[PBEsol] Mg3P2O8 (Cmce), +2% biaxial strain in the (001) plane (remark: doubtful): hole effective mass mh* harmonically averaged over directions = 2.972 m_e
[LDA] PdS6Br2 (#2), +1% strain applied along the [001] axis: hole effective mass mh* harmonically averaged over directions = 1.332 m_e
[r2SCAN] Pb2HgSe2Cl2 (#12), keeping the Pb2HgS2Cl2 lattice: hole effective mass mh* harmonically averaged over directions = 0.974 m_e
[PBEsol] BaAl2TiO6 (#155): hole effective mass mh* harmonically averaged over directions = 0.967 m_e
[HSE06] Cs2AlInC4O12 (#2), keeping the Cs2AlGaC4O12 lattice (remark: doubtful): hole effective mass mh* harmonically averaged over directions = 3.782 m_e
[PBEsol] Y2ScInN4 (#69): hole effective mass mh* harmonically averaged over directions = 0.412 m_e, relative energy vs. Pmmm ordering = -17.82 meV per atom
[r2SCAN+D3(BJ)] ZrS2Br2 (#12): hole effective mass mh* harmonically averaged over directions = 2.485 m_e
[r2SCAN+D3(BJ)-ATM] C6H11NSe5 (#1) (remark: doubtful): hole effective mass mh* harmonically averaged over directions = 3.580 m_e
[r2SCAN] In2PbZrO6 (#146): hole effective mass mh* harmonically averaged over directions = 2.489 m_e, median photon energy of the optical transitions = 7.037 eV
[mBEEF] Te2SeSO8 (Cm): hole effective mass mh* harmonically averaged over directions = 3.457 m_e
[PBEsol] MgHg2Zn3S6 (#8): hole effective mass mh* harmonically averaged over directions = 0.371 m_e
[PBEsol] Ca2NbN3 (#15) (remark: doubtful): hole effective mass mh* harmonically averaged over directions = 1.976 m_e
[HSE06] Cs3AgH4 (#44) (remark: doubtful): hole effective mass mh* harmonically averaged over directions = 1.299 m_e
[r2SCAN+D4] Sb2STe2 (#10) (remark: doubtful: the gap is so narrow that the bands may be inverted): hole effective mass mh* harmonically averaged over directions = 0.200 m_e
[mBEEF] Ga2SiGeO6 (P31m), at 3 GPa: hole effective mass mh* harmonically averaged over directions = 1.014 m_e
[LDA] CHF3 (#173), at 3 GPa (remark: doubtful): hole effective mass mh* harmonically averaged over directions = 5.293 m_e
[PBEsol] Ga2AlAs3 (#36), Cmc21 ordering, 33% unlike pairs: hole effective mass mh* harmonically averaged over directions = 0.150 m_e
[MGGAC] WMo3Se8 (#187): hole effective mass mh* harmonically averaged over directions = 1.058 m_e
[r2SCAN+D3(BJ)] TeO2 (C2/c): hole effective mass mh* harmonically averaged over directions = 0.986 m_e
[LDA] CSe2 (#205), at 1 GPa: hole effective mass mh* harmonically averaged over directions = 0.737 m_e
[PBEsol] SrAuSe2 (#12): hole effective mass mh* harmonically averaged over directions = 0.599 m_e
[vdW-DF3-opt2] C7H7ClN2O (P-1) (remark: doubtful): hole effective mass mh* harmonically averaged over directions = 4.191 m_e
[PBEsol] PbCd4Se5 (#82) (remark: doubtful): hole effective mass mh* harmonically averaged over directions = 0.890 m_e
[mTASK] Rb2TeSeS4 (#1) (remark: doubtful): hole effective mass mh* harmonically averaged over directions = 1.407 m_e
[r2SCAN-L] CaB2O4 (#66) (remark: doubtful): hole effective mass mh* harmonically averaged over directions = 1.438 m_e
[mBJ] MgAl2PbO6 (R3): hole effective mass mh* harmonically averaged over directions = 2.536 m_e
[PBEsol] RaBi2O6 (P-31m) (remark: doubtful): hole effective mass mh* harmonically averaged over directions = 1.881 m_e
[r2SCAN+rVV10] ThZrTiO6 (#8), -0.8% strain applied along the [100] axis: hole effective mass mh* harmonically averaged over directions = 1.550 m_e, strain energy per atom = 0.402 meV per atom, uniaxial stress σ (positive in tension) = -1.172 GPa
[LDA] C7H10Se5 (#1): hole effective mass mh* harmonically averaged over directions = 1.961 m_e
[r2SCAN] K3BrI2 (#44) (remark: doubtful): hole effective mass mh* harmonically averaged over directions = 5.172 m_e
[r2SCAN+D3(BJ)-ATM] Li2Ga2SiS6 (#9): hole effective mass mh* harmonically averaged over directions = 0.916 m_e
[r2SCAN+D3(BJ)] C10H10I4N2Pt (#12) (remark: doubtful): hole effective mass mh* harmonically averaged over directions = 1.566 m_e